{"compound": "ZrSeTe", "space_group": "P-3m1", "system": "isolated sheet, 3-layer-thick film", "method": "PBE+D3(BJ)", "mean NN distance [Å]": 2.747, "thickness d from the bottommost to the topmost atom [Å]": 16.11, "mean layer spacing [Å]": 6.340}